Computed values

GaAl6As6Sb (space group R3m), under biaxial strain of -1.5% in the (0001) plane
functional: DFT (PBE)
lattice strain Δd/d_0 of the (0001) planes: 0.739 %